{"formula": "Ge(110):H with one H on every top-layer Ge atom, after uptake of 2.9 HCl per nm²", "case": "reaction HCl(g) → HCl(surface, split or whole), 1.36 nm² slab cell", "xc": "RPA@PBEsol//r2SCAN+rVV10", "remark": "r2SCAN+rVV10 missed its lab check on metals; a rebuilt layer, which a real surface needn't reach", "mean energy change of the reaction on going from zero to this coverage [eV]": -0.15}